Task: estimate the MACE-MPA-0 (machine-learned potential) result for GaCd3Sr (I4mm).
Answer: bulk modulus 37 GPa

Task: estimate the BEEF-vdW result for Th2HfO3I6 (Cm).
Answer: bulk modulus 31 GPa